Sc2S3 in R-3c, #167 by hybrid DFT (HSE06) => calculated band gap 2.59 eV [observed: Sc2S3 (Fddd): band gap = 2.8 eV]
C4H12Cl4FeN in Pma2, #28 by r2SCAN+rVV10 => hole mass (along c) 1.7 m_e
CoPtP in F-43m, #216 by DFT (r2SCAN) => electrons per atom (filled shells, Co 3d) 7.9, band centre from the Fermi level (filled shells, Co 3d) -2.05 eV, electrons per atom (filled shells, Pt 5d) 8.7, band centre from the Fermi level (filled shells, Pt 5d) -4.77 eV, electrons per atom (filled shells, P 3p) 3.7, band centre from the Fermi level (filled shells, P 3p) -6.25 eV
C9H9N3O6 in P-1, #2 by r2SCAN+rVV10 => distance to the next valence band 0.03 eV
Y3CuGa3 in C2/m, #12 by DFT (r2SCAN) => colour CIELAB (L*) 74, colour CIELAB (a*) 2, colour CIELAB (b*) 9, colour CIELAB (C*) 9
La2PdPt4Sn3 in P-4m2, #115 by DFT (r2SCAN) => mean Bader basin volume (La) 22.3 Å³, mean Bader basin volume (Pd) 19.3 Å³, mean Bader basin volume (Pt) 24.5 Å³, mean Bader basin volume (Sn) 19.3 Å³
Nd2(SO4)3 in C2/c, #15 by DFT (r2SCAN) (remark: 4f levels left out) => calculated least direct gap 6.14 eV
InAl2Cl8 in C2/m, #12 by r2SCAN+rVV10 => hole mass (at 6° from [10−1]) 9.3 m_e, hole mass (along b) 11 m_e, hole mass (at 30° from the normal to the ab plane) 41 m_e